First-principles data

MnCdV₂O₇ [C2]; PBEsol0; net magnetic moment μ 0.45 μB per atom
anti-Ruddlesden–Popper Ca₄As₂O, (100) surface, film 4.5 angstroms in thickness; PBEsol; γ_surf 0.77 J/m2